[BLYP] Nb2WCrC2 (P4mm) (remark: doubtful: it includes the strain energy of another functional's geometry): energy of formation = -0.42 eV per atom
[PBEsol] Fe2PtNi9 (Cmmm, orthorhombic): energy of formation = -0.06 eV per atom
[LAK] ordered CdSi0.25Ge0.75PAs (P1, triclinic) (remark: doubtful: it includes the strain energy of another functional's geometry): energy of formation = -0.19 eV per atom
[PBEsol] CsAsF4 (C2, monoclinic): energy of formation = -2.43 eV per atom
[PBEsol] NbMoCo5Pt (P1, triclinic): energy of formation = -0.21 eV per atom
[PBEsol] HfZr2Pt3Al3 (Amm2, orthorhombic): energy of formation = -1.06 eV per atom
[HSE06] Bi3SbSi6S18 (P3, trigonal): energy of formation = -0.46 eV per atom
[r2SCAN] RuNi2Cu2Al5 (P4/mmm, tetragonal): energy of formation = -0.54 eV per atom
[HSE06] Ge2Si5 (C2/m, monoclinic): energy of formation = 0.01 eV per atom
[r2SCAN] SiGe5O12 (Cm, monoclinic): energy of formation = -1.96 eV per atom
[PBEsol] Ca2PtAu (P4/mmm, tetragonal): energy of formation = -0.79 eV per atom
[r2SCAN+D3(BJ)] WMoS3Te (Cm): energy of formation = -0.79 eV per atom